compound & symmetry & system & theory & remark & result \\
\hline
Ge2O6Zr & #162 & strained +2.25% in shear between [11-20] and [0001] & r2SCAN & - & calculated E_g (direct) 4.268 eV \\
FeIr2Rh2 & #8 & - & PET-OMat-S (machine-learned potential) & not the ground state & volume per atom 13.6 Å^3/atom \\
Ge4Si2Ti3 & #21 & - & r2SCAN & - & room-temperature resistivity 17.9 μΩ·cm \\
MgSc2Zn & #99 & - & MACE-MPA-0 (machine-learned potential) & - & E_f -0.13 eV/atom \\
Mo3N4Ti & #164 & - & PBEsol & - & volume per atom 9.7 Å^3/atom \\
CTi2Zn2 & #166 & - & PBEsol & - & volume per atom 13.7 Å^3/atom \\
IrLiPbZr & #216 & - & HSE06 & - & calculated band gap E_g 2.05 eV \\
S3Se5Sn4 & #8 & - & HSE06 & - & mean S–neighbor distance (3 nearest neighbors) 2.587 Å; mean Se–neighbor distance (3 nearest neighbors) 2.698 Å \\
BN3Ti4 & #221 & in the unit cell of Zr4BN3 & PBEsol & - & DOS near E_F (about ±0.2 eV) 0.484 states/eV per atom \\
Cs2GeHgSe4 & #121 & -1.2% uniaxial strain parallel to [110] & PBEsol & - & strain energy 0.207 meV/atom; σ_uniaxial (tensile > 0) -0.174 GPa \\
ScNi5Al4 & P4/mmm & - & r2SCAN & - & 300 K lattice-scattering resistivity in the basal plane 8.650 μΩ·cm; c-axis ρ_e-ph at room temperature 13.79 μΩ·cm; electron-phonon coupling parameter 0.315; electronic MFP λ_e (T = 300 K) 11.79 nm \\
AlNaS2 & #160 & - & M06-SX & - & calculated E_g (direct) 4.267 eV \\
C11b AlCr2 & - & -1% uniaxial strain parallel to [100] & LDA & - & lowest zone-centre optic mode frequency (negative when imaginary) 234.7 1/cm \\
Cr2PSiY & #107 & - & HSE06 & not the ground state & DOS near E_F (about ±0.2 eV) 0.348 states/eV per atom; spin polarization near the Fermi level 9.51 %; max. atomic spin moment m_s 3.328 μ_B \\
K3La2YTe6 & C2/m & - & PET-OMAD-S (machine-learned potential) & - & volume per atom 36.6 Å^3/atom \\
Au2LuMgZn2 & #164 & in the unit cell of MgLaAu2Zn2 & PBEsol & - & DOS near E_F (about ±0.2 eV) 0.424 states/eV per atom; unscreened plasma energy averaged over polarisation directions 6.209 eV; in-plane Drude plasma frequency 6.493 eV; intraband plasma frequency ω_p (E ∥ c) 5.598 eV; bulk resistivity × MFP, directional mean 11.23 10⁻¹⁶ Ω m²; basal-plane ρλ 10.21 10⁻¹⁶ Ω m² \\